First-principles data

Within HSE06, the cesium rubidium telluride CsRbTe₃ [Cmc2₁] (remark: doubtful) is found to have an orientationally averaged effective hole mass (harmonic average) of 1.321 m0.
Within r2SCAN, a (100)-oriented surface of Ba-Sc-Sn compound BaScSn [P4/nmm] (9.9 Å film) is found to have an average distance from each atom to its closest neighbor of 3.170 angstrom, a vertical distance between the film's topmost and bottommost nuclei of 8.114 angstrom and a separation of the closest pair of atoms of 2.910 angstrom.
Within HISS, a (001) film of Fe-Co compound Fe₃Co₄ (about 10 Å thick ({100} on the underlying cubic axes)) is found to have a net spin moment of 2.30 μ_B/atom.
Within PBEsol, Mg₃BePo₄ [P4̄3m] is found to have an orientationally averaged effective hole mass (harmonic average) of 0.216 m0, a G_H of 12.56 GPa, an isotropic Young's modulus in the Voigt–Reuss–Hill (VRH) scheme of 33.69 GPa, a highest zone-center phonon frequency of the computed cell of 382.0 cm-1, a BePo–MgPo mixing energy (F4̄3m endmembers as reference) of 31.36 meV atom⁻¹ and a ν (Hill average) of 0.341.
Within LDA, a neutral Pb vacancy (site 3 of 3) in Pb3SnS4 [P21/m] (32-atom cell, from the pure elements) (remark: doubtful: it includes the strain energy of another functional's geometry) is found to have a formation enthalpy of 2.04 eV.
In₄AlGaP₂Bi₄ [C222] was studied in rev-vdW-DF2, where its highest zone-center phonon frequency of the computed cell equals 272.3 cm-1 and its In₂GaPBi₂–In₂AlPBi₂ mixing energy (I4̄m2 endmembers as reference) equals 0.972 meV atom⁻¹.
A (101)-oriented surface of Hf-Cu-Ga compound Hf₄CuGa [P4/mcc] (8.1 Å film) was studied in PBEsol, where its density of states within about 0.2 eV of the Fermi energy equals 0.986 states/eV per atom.
A (100)-oriented surface of Nb-Rh compound Nb₃Rh₇ [C2/m] (13.7 Å film) was studied in HSE06, where its vacuum work function equals 4.01 eV.
The (101) surface of SrCoZnP [P4/nmm] (7.0 Å film) was studied in PBEsol, where its surface formation energy equals 0.76 J m-2.
Within PBEsol, the (001) surface of CoGeO3 [C2/c] (4.9 Å film) is found to have a net spin moment of 0.60 μ_B/atom.
Fluorine-site sulfur (S_F) in LiF₂H [R3̄m] (1 in 16) was studied in PBEsol, where its substitutional energy equals 6.42 eV.
Within r2SCAN, a (100)-oriented surface of Ti-In compound Ti₃In [Pmmn] (11.8 Å film) is found to have an average distance from each atom to its closest neighbor of 2.782 angstrom, a vertical distance between the film's topmost and bottommost nuclei of 9.816 angstrom and a separation of the closest pair of atoms of 2.652 angstrom.
the iron gallium sulfide Fe₂Ga₂S₅ [P3̄m1] was studied in rVV10 (remark: not the ground state), where its theoretical band-gap energy equals 0.00 eV.
Within PBEsol, the Mg-Zr-Sn compound MgZr₆Sn [P6̄m2] is found to have a V/N of 21.6 Å^3/atom.
Selenium-site bromine (Br_Se) (3-fold site) in Sb₈Se₃ [C2/m] (1 in 9) was studied in r2SCAN+rVV10, where its density of states within about 0.4 eV of the Fermi energy equals 0.239 states/eV per atom.
A (100)-oriented surface of zirconium niobium nickel silicide ZrNbNiSi₂ [C2/m] (8.7 Å film) was studied in PBEsol, where its surface formation energy equals 2.75 J m-2.
Uranium-site lutetium (Lu_U) in U-Au-Al compound UAu₂Al₂ [Cmme] (1 in 6) was studied in PET-OMat-S (machine-learned potential) (remark: not the ground state; doubtful), where its substitutional energy equals -1.52 eV.
Within LDA, a neutral hydrogen interstitial (Hᵢ) in cadmium tin oxide CdSn₇O₈ [Pmm2] (32-atom cell) is found to have a density of states within about 0.4 eV of the Fermi energy of 0.093 states/eV per atom.
A neutral lithium interstitial (Liᵢ) in ordered CdS₀.₅Se₀.₅ [Cm] (32-atom cell, from the pure elements) was studied in vdW-DF3-opt2 (remark: doubtful: it includes the strain energy of another functional's geometry), where its formation enthalpy equals -0.37 eV.
Within PET-OMAD-S (machine-learned potential), Sn6Se2S3 [C2] (remark: doubtful: the cell and its end members may not have kept one structure) is found to have a Sn₆S₅–Sn₆Se₅ mixing energy (C2/m endmembers as reference) of 7.224 meV atom⁻¹.
Iodine-site sulfur (S_I) in aurous iodide (AuI) [Cmme] (1 in 16) was studied in HSE06+D3(BJ) (remark: doubtful: it includes the strain energy of another functional's geometry), where its substitutional energy equals 1.38 eV.
Within HSE06, the (110) surface of Mn5Fe2Ni3 [Cmmm] (9.3 Å film) (remark: doubtful) is found to have a vacuum work function of 3.87 eV.
Cu₂SiTe₃ [Cm] was studied in PET-MAD-S 1.6 (machine-learned potential), where its V/N equals 26.1 Å^3/atom.
Within r2SCAN+rVV10, neutral antisite aluminum on the copper sublattice (Al_Cu) (next to 8 Cu) in V-Cu-Al compound VCu₅Al₂ [Pmmm] (32-atom cell) is found to have a density of states within about 0.4 eV of the Fermi energy of 0.314 states/eV per atom, a net spin magnetization integrated over the cell of 0.000 μ_B and a max. atomic spin moment m_s of 1.935 μ_B.